Simulation summary

| formula | symmetry | case | theory | remark | distance between Ta and its 4 nearest C neighbours [Å] | radial force constant kr between Ta and each of its 4 nearest C neighbours [eV/Å²] |
|---|---|---|---|---|---|---|
| 3C-SiC | F-43m | Ta on Si's site, charge +1 | DFT (PBEsol) | from a small supercell, whose images affect the defect strongly | 2.02 | 17.4 |